Task: estimate the rev-vdW-DF2 result for trigonal Sn$_3$TiS$_7$Se (space group #156).
Answer: calculated smallest direct gap 0.191 eV

Task: estimate the HSEsol result for rhombohedral SiGe (space group #166).
Answer: calculated smallest direct gap 0.994 eV